Calculated properties

Cl-for-Si substitution at the fluorite CoSi2 Σ3 (112)[1-10] STGB, one solute atom per 1.04 nm²; PBEsol (remark: not checked against measurements); segregation energy from a substitutional site in bulk CoSi2 (negative if bound) (most stable site) -0.95 eV
Mo substituting for Si at the coincidence interface of Si-terminated CoSi2(111) with N-terminated WC-type TaN(0001), substituting for Si 2.3 Å from the interface plane, one solute atom per 0.86 nm², matched at 7:12 surface cells, rotated by 10.9°, TaN strained by -2.2% and -2.2%; r²SCAN (remark: not checked against measurements; an idealized interface, with no sites tried inside the TaN; a lower structure may exist; the clean interface may be only metastable); segregation energy from a substitutional site in bulk CoSi2 (negative if bound) 0.15 eV